GaInP$_2$ in P$\bar{4}$m2, tetragonal, in the unit cell of InGaAs$_2$ by HSE -> calculated smallest direct gap 0.769 eV; vs observed: unstrained Ga0.5In0.5P (alloy, F-43m): band gap = 1.9 eV (298 K, direct, random alloy (disordered Ga/In))
Ge8SSe7 in Pm, +2.4% uniaxial strain along [010], other dimensions held by HSE06@PBE -> calculated band gap 1.43 eV
RbLiBi2O6 in R3 by MACE-MPA-0 (machine-learned potential) -> shear modulus (Hill average) 38.65 GPa, Young's modulus (Hill average) 94.94 GPa, elastic constant C11 113.2 GPa, elastic constant C12 34.07 GPa, elastic constant C13 29.66 GPa, elastic constant C33 110.9 GPa
CdCu2O3 in P3m1 by GGA-PBEsol (remark: doubtful) -> net moment 0.07 μB/atom
BST50 in Fm$\bar{3}$m, cubic by PET-OMat-S (machine-learned potential) (remark: doubtful: the cells may differ in a second way, such as a distortion that only some of them made, so their differences needn't come from the stated change) -> volume 12.7 Å³/atom
Ag$_2$Pt in I4/mmm, tetragonal by LDA -> density of states within about 0.2 eV of the Fermi level 0.440 states/eV per atom, mean Fermi velocity 7.829 10⁵ m/s
Ni$_3$Pt$_2$Co$_3$ in P$\bar{4}$m2, tetragonal, -1.6% (001) biaxial strain by rSCAN (remark: doubtful) -> energy relative to the unstrained cell 5.744 meV/atom, mean in-plane stress, positive in tension -4.757 GPa
lanthanum tantalate in P$\bar{4}$m2, tetragonal by r²SCAN (remark: doubtful: it includes the strain energy of another functional's geometry) -> energy of formation -3.20 eV/atom
NbW2Mo2 in Fmm2 by GGA-PBE -> volume 16.4 Å³/atom
TiSiC$_2$ in P3m1, trigonal, in the unit cell of HfSiC$_2$ by r²SCAN (remark: without LO-TO splitting) -> top optical phonon 718 cm-1
MnPd$_3$Rb$_2$O$_6$ in R$\bar{3}$m, rhombohedral by PBE+U -> net moment 0.00 μB/atom
RbCs in P4/mmm, tetragonal, +2% (100) biaxial strain by r²SCAN -> calculated band gap 0.00 eV